RPBE predicts that a single Zn adatom at a close-packed step of Ni(100) has a d(Ni)_min at the bottom of the step of 2.49 Å, a Bader net atomic charge at the bottom of the step of 0.23 e and a magnitude of the Hirshfeld-partitioned spin moment at the step foot of 0.06 Bohr magnetons.